Crystal & System & Functional & Remark & Result \\
\hline
atomic Si on the ferromagnetic Ni(100) surface & 1.8 Si atoms/nm², most stable site & rev-vdW-DF2 & - & height h of Si above the top atoms of the bare surface 1.37 angstrom; shortest Si–Ni distance 2.23 angstrom; Si Bader charge 0.54 e; change in the slab's magnetic moment -1.5 μB \\
subsurface silicon occupying an interstitial position in Ru(10-11) & 1.5 Si atoms/nm², most stable site 2.15 to 4.3 Å deep & rev-vdW-DF2 & metastable, as a structure with a displaced host atom lies over 1 eV lower & height h of Si above the top atoms of the bare surface -2.45 angstrom; shortest Si–Ru distance 2.20 angstrom; Si Bader charge 1.26 e \\
transition state for diffusion of Si into the Al-terminated θ-CuAl2(001) surface & 1.4 Si atoms/nm², between its most stable site on the surface and that 2.15 to 5 Å deep & rev-vdW-DF2 & the saddle leads to a state with a displaced host atom & height h of Si above the top atoms of the bare surface -0.54 angstrom; shortest Si–Cu distance 2.37 angstrom; shortest Si–Al distance 2.54 angstrom; Si Bader charge -1.64 e \\